Computed values

SevenNet-l3i5 (machine-learned potential) gives MoPd3 in R-3m a lowest optical phonon at the zone centre (negative if imaginary) of 57.39 cm⁻¹. SevenNet-l3i5 (machine-learned potential) gives NaLaOTe in P4/nmm a lowest optical phonon at the zone centre (negative if imaginary) of 46.46 cm⁻¹. r2SCAN predicts that SnCdPbMgTe4 in P2/m has a lowest optical phonon at the zone centre (negative if imaginary) of 30.67 cm⁻¹. HSE06 predicts that B2 FeCo in Pm-3m (under biaxial strain of -1.2% in the (110) plane) has a lowest optical phonon at the zone centre (negative if imaginary) of 274.9 cm⁻¹. r2SCAN predicts that cubic BaF2 (initial symmetry C2/m) has a lowest optical phonon at the zone centre (negative if imaginary) of 185.0 cm⁻¹, a mean lattice thermal conductivity at 300 K of 7.795 W/(m K) and a mean lattice thermal conductivity at 300 K with a single isotope of each element of 7.816 W/(m K). When it is measured, the thermal conductivity is 11.3 W/(m K) (single crystal, 303 K). PBEsol predicts that Zn3Pd2Zr in P4mm (in the TiPd2Zn3 lattice) has a lowest optical phonon at the zone centre (negative if imaginary) of 89.76 cm⁻¹. r2SCAN predicts that MoFr2OBr5 in I4mm (in the Fr2MoOCl5 lattice) has a lowest optical phonon at the zone centre (negative if imaginary) of 18.34 cm⁻¹. LDA gives In2AuPd in P-3m1 (under biaxial strain of +1.5% in the (0001) plane) a lowest optical phonon at the zone centre (negative if imaginary) of 97.71 cm⁻¹. PBEsol predicts that SnGeSi2O8 in Cmm2 has a lowest optical phonon at the zone centre (negative if imaginary) of 162.4 cm⁻¹, a mean electronic relative permittivity of 4.039, a mean lattice thermal conductivity at 300 K of 18.65 W/(m K), a mean lattice thermal conductivity at 300 K with a single isotope of each element of 19.24 W/(m K) and a long-wavelength refractive index (mean over directions) of 2.010. r2SCAN predicts that CoO in P42/mmc (remark: doubtful: it relaxed to a cell whose proportions differ from the given one's by over 8%) has a lowest optical phonon at the zone centre (negative if imaginary) of 175.2 cm⁻¹. r2SCAN gives InAl3N3As in R3m (+0.75% biaxial strain in the (0001) plane) a lowest optical phonon at the zone centre (negative if imaginary) of 82.02 cm⁻¹. SevenNet-0 (machine-learned potential) predicts that Heusler Co2FeGe in Fm-3m (uniaxial ε_[110] = +2.4%, ε⊥ = 0) has a lowest optical phonon at the zone centre (negative if imaginary) of 53.83 cm⁻¹.